First-principles data

* SnGe7 in P3m1, +1.5% biaxial strain in the (0001) plane: GFN1-xTB (tight binding) mean atomic volume 26 Å³/atom
* IrMn₃ in P6₃/mmc: PET-OMAD-S (machine-learned potential) mean atomic volume 11 Å³/atom
* Zn₅CdS₆ in P3m1: HSE06@PBE calculated band gap 2.6 eV
* chalcopyrite CdGeP2 in I-42d, -1.5% uniaxial strain along [100]: HSE06@PBE calculated direct gap Eg,dir 1.603 eV; vs lab value: unstrained CdGeP2 (I-42d): band gap = 1.8 eV
* ZnSnO₂ in P4mm, at 2 GPa: SevenNet-l3i5+D3(BJ) (machine-learned potential) mean atomic volume 15 Å³/atom
* Sn₂Ag₃In₂ in C2/m: DFT (PBE) cell parameter a 5.841 Å, unit-cell parameter b 3.431 Å, c lattice constant 15.98 Å, mass per unit volume 8.268 g/cc, mean NN distance 2.953 Å, β (conventional cell) 97.45 degrees
* MoSiC₂ in P6₃mc, +2% uniaxial strain along [0001]: PET-OMat-S (machine-learned potential) mean atomic volume 12 Å³/atom
* H₂ZnSO₅ in P1̄, -3.6% biaxial strain in the (100) plane: DFT (PBEsol) hole eff. mass (directional harmonic avg.) 2.190 m₀, strain energy per atom 12.43 meV/atom, mean in-plane stress σ∥ (positive = tensile) -5.358 GPa
* Ni4MgSi in P-6m2: SevenNet-l3i5 (machine-learned potential) elastic stiffness constant C44 19.73 GPa
* Al₂AsSb in P3m1: DFT (PBEsol) (remark: doubtful: the gap is so narrow that the bands may be inverted) CBM effective mass 0.10 m₀
* Rh in Fd3̄m: PET-OMat-S (machine-learned potential) Voigt–Reuss–Hill shear modulus 72.03 GPa, Young's modulus (Voigt–Reuss–Hill average) 194.3 GPa, elastic stiffness constant C11 292.7 GPa, elastic stiffness constant C12 174.6 GPa, elastic stiffness constant C44 82.28 GPa, VRH Poisson's ratio 0.349; vs lab value: Rh (Fm-3m): shear modulus = 150 GPa (298 K), Young's modulus = 386 GPa (293 K, 99% purity), Poisson's ratio = 0.27
* In₂ClBr in P4/mmm: WC (remark: doubtful) CBM effective mass 0.17 m₀
* SrTiO3 in P4mm: DFT (PBEsol) cell parameter a 3.894 Å, c lattice constant 3.905 Å, mass per unit volume 5.146 g/cc, mean NN distance 2.080 Å; vs lab value: SrTiO3 (Pm-3m): density = 5.122 g/cm³ (293 K)
* Zn₃Cd₂Mg₂Se₇ in R3m: DFT (PBE) mass per unit volume 4.609 g/cc, mean NN distance 2.538 Å, cell parameter a 4.198 Å, c lattice constant 72.40 Å, average distance from the Se site to its 4 nearest neighbors 2.577 Å
* MnTl₂GeTe₄ in I4̄2m, +2.4% biaxial strain in the (001) plane, other dimensions held: RPBE net spin moment 0.0 μB/atom
* InBN2 in Amm2: rev-vdW-DF2 mean atomic volume 12 Å³/atom